Bi4S4ICl3 (P3m1) by r2SCAN+D3(BJ) -> theoretical electronic band gap 1.95 eV
Li2MgGeSe4 (I-4) by GAM -> theoretical electronic band gap 2.22 eV